Computed values

crystal; space group; system; method; remark; result
monoclinic MnFe3Ga; P2_1/m; -; r²SCAN; -; "shear modulus 57 GPa; Young's modulus 149 GPa"
SmIr2Si2; I4/mmm; (001) surface, another cut; r²SCAN; -; surface energy 1.73 J/m2
monoclinic SnIrBr5; P2_1; (10-1) slab; r²SCAN; -; ionization energy 6.43 eV
NiRuPt4; P3m1; -; r²SCAN; -; energy of formation -0.02 eV/atom
orthorhombic Ba4Th3O10; Pbca; -; r²SCAN; -; energy of formation -3.52 eV/atom
monoclinic In2Ge2O7; P2_1/c; -; r2SCAN+rVV10, averaged at 300 K; -; mean hole mass 3.10 mₑ
cubic LaPd3Se4; Pm-3n; -; r²SCAN; -; bulk modulus 92 GPa
KAl6O2N5; P-4m2; -; HSE06; -; calculated least direct gap 4.95 eV
hexagonal BiB3S6; P6_3/m; -; r²SCAN; -; "density 2.95 g/cm³; energy above competing phases 16 meV/atom; cohesive energy 4.30 eV/atom"
pyrite-type PtN2; -; -; r²SCAN; -; net moment 0.00 μB/atom
monoclinic Be3TeSe2; Cc; -; r2SCAN+rVV10; -; bulk modulus 73 GPa
K8HO3; R-3m; -; r2SCAN+rVV10; -; net moment 0.07 μB/atom
B20 RuGe; -; -; r²SCAN; -; "density 10.09 g/cm³; energy above competing phases 7 meV/atom; cohesive energy 5.35 eV/atom"
Sr3Ga3Ge2SbO14; P321; -; r²SCAN; -; "density 5.11 g/cm³; energy above competing phases -38 meV/atom; cohesive energy 5.13 eV/atom"
tetragonal HfTiPb2; I4/mmm; -; r²SCAN; -; volume 22.2 Å³/atom
tetragonal Cs2NaLi4SbTe2; P4/nmm; -; HSE06+D3; -; volume 26.1 Å³/atom
monoclinic Sr7GdAg8SiO4(AsO4)7; Cm; -; HSE06; -; calculated band gap 3.22 eV
VNiPt; Ama2; -; r²SCAN; -; "largest atomic moment 0.74 μB; magnetisation 0.00 T; size of the spin polarisation at Fermi level 0.00 %; lead of parallel spins over the best other order -14 meV per magnetic atom"
orthorhombic Sc4AlN3; Cmcm; -; r²SCAN; the magnetic order is undecided; "largest atomic moment 0.08 μB; magnetisation 0.05 T; size of the spin polarisation at Fermi level 19 %"
monoclinic CuPSe2; P2_1/c; -; HSE06; -; calculated band gap 1.27 eV
monoclinic Ti4SnGe6TcF32; Cm; -; r2SCAN+rVV10; the magnetic order is undecided; "largest atomic moment 3.43 μB; magnetisation 0.09 T; lead of parallel spins over the best other order 0.0 meV per magnetic atom"
monoclinic V(NH3)O2F; Pc; -; r2SCAN+D4; -; energy of formation -1.59 eV/atom
chalcopyrite AgAlSe2; I-42d; -; r²SCAN; -; "binding energy of a hydrogen-like donor 33.25 meV; orbital radius of a hydrogen-like donor 25.7 Å; static permittivity that screens a point charge 8.4"
GeSi7; R3m; -; r²SCAN; -; energy of formation 0.01 eV/atom